DFT results

PET-OMat-S+D3(BJ) (machine-learned potential) run on BiSeCl (Pnma, no. 62) finished: V/N = 27.5 Å^3/atom